DFT results

DFT (r2SCAN) predicts that VMnFeCo [F-43m] (remark: doubtful) has a density of electronic states g(E) within roughly 0.2 eV on either side of the Fermi level of 0.308 states/eV per atom, an average Fermi velocity of 4.374 10⁵ m/s, a spin polarisation in the vicinity of the Fermi level of 72.85 % and a largest on-site spin moment of 3.139 μ_B.